First-principles data

FePd2Ni5 (space group Pbam), Au substituting for Fe, 1 in 4 | HSE06 | density of states within about 0.4 eV of the Fermi level: 0.270 states/eV per atom | spin polarisation near the Fermi level: -29.74 % | net spin moment of the cell: 31.46 μB | largest spin moment on one atom: 3.569 μB
tetragonal Zn2Pt2La (100) (space group I4/mmm), film 8.0 angstroms in thickness | PBEsol | work function: 3.8 eV
hexagonal Bi2Ge3O9 (space group P63/m), Mg incorporated on the Bi sublattice (Mg_Bi), 1/4 substitution | PBEsol (remark: doubtful: the moment doesn't fit the electron count, so bands are partly filled on this k-mesh) | net spin moment of the cell: 0.527 μB | largest spin moment on one atom: 0.084 μB
cinnabar-type HgO, Co incorporated on the Hg sublattice (Co_Hg), doped with 16.7% cobalt | rev-vdW-DF2+U | theoretical widest gap near the Fermi level: 1.058 eV | theoretical gap between filled and empty levels: 1.058 eV [observed: undoped HgO (montroydite, Pnma): band gap 1.9 eV]
HfPd2Cu (space group Pmmn), (100) surface, 9.1 Å film | PBEsol | work function: 4.5 eV
cubic ordered Cd0.75Zn0.25Se (space group P-43m), neutral vacancy on the Se sublattice (V_Se), relative to the pure elements, supercell of 32 atoms | r2SCAN | defect formation energy: 2.8 eV
orthorhombic Cu3Ag (110) (space group Imma), film 7.9 angstroms in thickness | r²SCAN+D3(BJ)-ATM+SOC | theoretical band gap: 0.0 eV
K8CaSe9 (space group Cm), middle pair | r2SCAN (remark: doubtful) | interaction energy of the pair (negative for attraction): -0.497 eV